First-principles data

compound, space group, functional, result
YNiAs, P63/mmc, DFT-LDA, E_form -1.15 eV per atom
orthorhombic AsLaMn2Sb, Cmcm, DFT (PBEsol), magnetization M 0.78 μ_B/atom
cubic F6NaRb2Rh, Fm-3m, B1WC, calculated smallest direct gap 4.117 eV
monoclinic Ca2S2Se2Si, Cc, EV93, average high-frequency dielectric constant 5.053; long-wavelength refractive index n∞ averaged over polarisation directions 2.248